Within r²SCAN, amorphous Si64Zr20Ge16 oxide (remark: a learned potential made the glass) is found to have a static dielectric constant of 6.296.
Within r2SCAN+rVV10, amorphous Ge50Si11Sb9S30 (remark: a learned potential made the glass) is found to have a harmonic heat capacity (500 K) of 0.400 J/(g K) and a harmonic heat capacity (600 K) of 0.404 J/(g K).
Within HSE, Re on Ga's site in amorphous InGaZnO4 (remark: this method missed its lab check; a learned potential made the glass; only 2 of 6 sites gave a value) is found to have a standard deviation over sites of the vertical level above valence band (charge -1 to 0) of 0.04 eV.
amorphous 69.5HfO2-22Al2O3-8.5ZrO2 (mol%) was studied in r2SCAN+rVV10 (remark: a learned potential made the glass), where its harmonic heat capacity (100 K) equals 0.130 J/(g K), its harmonic heat capacity (150 K) equals 0.203 J/(g K), its harmonic heat capacity (200 K) equals 0.263 J/(g K), its harmonic heat capacity (250 K) equals 0.310 J/(g K), its harmonic heat capacity (300 K) equals 0.345 J/(g K) and its harmonic heat capacity (400 K) equals 0.391 J/(g K).
amorphous aluminum barium boron oxynitride (Ba/(Al+Ba+B) = 0.22, B/(Al+Ba+B) = 0.05, N/(N+O) = 0.47) was studied in r2SCAN+rVV10 (remark: a learned potential made the glass), where its longitudinal speed of sound equals 6.27 km/s and its transverse speed of sound equals 3.44 km/s.
Within r²SCAN, amorphous 74.2SiO2-18.2Y2O3-7.5Sc2O3 (mol%) (remark: a learned potential made the glass) is found to have a formation energy of -3.257 eV/atom.
amorphous Hf73Ba27 oxynitride with 49% N was studied in r2SCAN+rVV10 (remark: a learned potential made the glass; this method failed its lab check; its conductivities tend to be low), where its Allen-Feldman thermal conductivity (100 K) equals 0.341 W/(m K), its Allen-Feldman thermal conductivity (150 K) equals 0.436 W/(m K), its Allen-Feldman thermal conductivity (200 K) equals 0.507 W/(m K), its Allen-Feldman thermal conductivity (250 K) equals 0.559 W/(m K), its Allen-Feldman thermal conductivity (400 K) equals 0.644 W/(m K) and its Allen-Feldman thermal conductivity (500 K) equals 0.670 W/(m K).
amorphous C46H32Si22 (ρ = 2.333 g/cm³) was studied in r²SCAN (remark: a learned potential made the glass), where its static dielectric constant equals 7.063.
Within r2SCAN+rVV10, amorphous 64SiO2-23ZnO-13ZrO2 (mol%) (remark: a learned potential made the glass) is found to have a Cahill-Pohl minimum thermal conductivity at 300 K of 0.95 W/(m K), a Cahill-Pohl minimum thermal conductivity at high temperature of 1.1 W/(m K), a longitudinal speed of sound of 5.06 km/s and a transverse speed of sound of 2.98 km/s.
amorphous 49.2HfO2-39.1SiO2-11.7Al2O3 (mol%) was studied in r2SCAN+rVV10 (remark: a learned potential made the glass; this method failed its lab check; its conductivities tend to be low), where its Allen-Feldman thermal conductivity at 300 K equals 0.694 W/(m K) and its thermal diffusivity at 300 K equals 0.315 mm²/s.
Within r²SCAN, amorphous Mo71Ir29 (remark: a learned potential made the glass) is found to have a density of 13.129 g/cm³, a mean coordination of 12.497, a mean bond length of 2.837 Å and a formation energy of 0.082 eV/atom.
Within r2SCAN+rVV10, amorphous 25.8Y2O3-47.8ZrO2-26.4HfO2 (mol%) (remark: a learned potential made the glass; this method failed its lab check; its conductivities tend to be low) is found to have a Allen-Feldman thermal conductivity at 300 K of 0.915 W/(m K) and a thermal diffusivity at 300 K of 0.374 mm²/s.
Within r2SCAN with HSE06's shift, amorphous Ge32Sb15Te53 (remark: a learned potential made the glass; this method failed a lab check: Tauc gap, between like materials) is found to have a calculated Tauc gap of 0.485 eV.
Within r2SCAN+rVV10, amorphous Sn58Ga30W12 oxide (remark: a learned potential made the glass) is found to have a harmonic heat capacity (500 K) of 0.456 J/(g K) and a harmonic heat capacity (600 K) of 0.473 J/(g K).
Within r2SCAN+rVV10, amorphous C50H50 (ρ = 1.738 g/cm³) (remark: a learned potential made the glass) is found to have an electronic dielectric constant of 4.16 and a static dielectric constant of 4.35.
Within r2SCAN+rVV10, amorphous As19Ge9S72 (remark: a learned potential made the glass) is found to have a mean Born charge (As) of 1.85 e, a mean Born charge (Ge) of 2.48 e and a mean Born charge (S) of -0.79 e.